Calculated properties

Compound, Space group, Theory, ΔEf [eV atom⁻¹]
BaFe2O4, Ama2, r2SCAN+U, -2.15
Au3ScCl6, R-3c, r2SCAN+rVV10, -1.14
La3Tl5, Cmcm, DFT-PBE, -0.42
KMnO2, P21/m, r2SCAN+rVV10, -2.03
Pb2MgIrO6, C2/m, DFT-r2SCAN, -1.44
LiB3, P4/mbm, DFT-r2SCAN, -0.28
CdGaAlTe4, C2221, r2SCAN+rVV10, -0.45
Na2Ni3S4, Fmmm, DFT-r2SCAN, -0.74
SrCaAuIn7, P4mm, DFT-r2SCAN, -0.44
SrV2F12, P-4m2, r2SCAN+rVV10, -3.21
LiMgAuSn, F-43m, DFT-PBE, -0.33
Cs2AgScF6, Fm-3m, DFT-r2SCAN, -3.21